With r2SCAN, we obtain for Ga$_{16}$Zr$_{31}$Mg (Fmm2, no. 42) a volume of 20.4 Å3/atom.
Calculations on Sr3In2O6 (I4/mmm) with HSE06 yield a volume of 15.7 Å3/atom.
Calculations on Ni$_3$B (110) (Pnma, no. 62) (non-spin-polarized) with PBEsol yield a surface energy γ of 2.70 J m⁻².
With r2SCAN+rVV10, we obtain for K$_7$Cs$_6$ (P6$_3$/mmc, no. 194) a rigidity modulus of 1 GPa and a Young modulus of 3 GPa.
Calculations on SnAlFe$_6$ (P4/mmm, no. 123) with r2SCAN yield a calculated density of 7.69 g cm⁻³, an energy above the convex hull of competing phases of 86 meV atom⁻¹, an E$_{coh}$ of 4.37 eV per atom and a density of states at the Fermi level of 0.50 per eV per atom.
Calculations on a neutral Fe vacancy (V$_{\mathrm{Fe}}$) in FeZrSi (Pnma, no. 62) with r2SCAN yield a change in total supercell magnetisation on introducing a vacancy of -2.25 Bohr magnetons.
With r2SCAN, we obtain for Mg$_2$BaP$_2$ (10$\bar{1}$1) (P$\bar{3}$m1, no. 164) a surface energy γ of 0.52 J m⁻².
With r2SCAN, we obtain for WMg$_3$O$_6$ (R$\bar{3}$, no. 148) a calculated density of 5.38 g cm⁻³, an energy above the convex hull of competing phases of 33 meV atom⁻¹ and an E$_{coh}$ of 5.76 eV per atom.